Simulation summary

Zn substituting for Al in SrNi3Al2 (space group P6/mmm) (1 in 12) was studied in r²SCAN, where its electronic density of states near the Fermi level (within about 0.4 eV) equals 0.423 states/eV per atom.